First-principles data

hydroxyl-covered α-Al₂O₃(0001) surface bearing 15.3 bridging OH groups nm⁻², reaction O-H* + (O)2MoF4* → (O)3MoF3* + HF (later ligand exchange; following O-H* + MoF6 → O-MoF5* + HF and then O-H* + O-MoF5* → (O)2MoF4* + HF; the grafted Mo is bonded to two O and one OH of the surface), 1.37 nm² cell
functional: HSE06-D3(BJ)//r2SCAN+rVV10
remark: not checked against measurements
overall reaction energy, products separated: 0.82 eV
energy of reaction to the separated products, best of the sites examined: -0.11 eV
reaction energy to the adsorbed products, before desorption: 0.25 eV
desorption energy of the volatile product: 0.57 eV